With DFT-LDA, we obtain for O3Y2 (space group R-3c, no. 167) (remark: doubtful: it includes the strain energy of another functional's geometry) an E_form of -3.97 eV atom⁻¹. Experiment gives O3Y2 (Ia-3) a formation enthalpy of -1905.3 kJ/mol, or -3.9494 eV/atom (298 K).
Calculations on Rh3Te2 (100) (space group Cmcm, no. 63) (thickness t = 3.7 Å) with DFT (PBE) (remark: doubtful: it includes the strain energy of another functional's geometry) yield a surface energy σ of 0.44 J/m^2.
With DFT (PBEsol), we obtain for a (0001) film of Rh (about 11 Å thick, with Pd for the outermost Rh) a N(E) within ~0.2 eV of EF of 1.925 states/eV per atom.
With MACE-MPA-0 (machine-learned potential), we obtain for the (110) surface of NbVO4 (space group I41md) (7.0 Å film) a surface energy σ of 0.92 J/m^2.